Calculations on gaseous SiCl3(OSiMe3)⁻ (doublet, anion of: trichloro(trimethylsiloxy)silane) with ωB97X-D3(BJ) yield a Hirshfeld charge on the central silicon of 0.23 e, a least positive Hirshfeld charge at a single Cl center of -0.34 e, a most positive Cl net atomic charge by Hirshfeld partitioning of -0.23 e, a Hirshfeld charge on the trimethylsiloxo ligand of -0.35 e, a Hirshfeld spin population on the central Si atom of 0.54 and a lowest Hirshfeld spin population on a single Cl atom of 0.06.